Simulation summary

Compound  Space group  Case  Theory  Result
La2Ni  C2/m, monoclinic  (1 1 0) surface plane, 7.0 Å thick film  PBEsol  density of states within about 0.2 eV of the Fermi level 1.373 states/eV per atom
Mn2Pt5Zn  Pbam, orthorhombic  (1 0 0) surface plane, 8.1 Å thick film  r2SCAN  density of states within about 0.2 eV of the Fermi level 0.595 states/eV per atom; spin polarisation near the Fermi level -11.57 %; largest spin moment on one atom 4.338 μB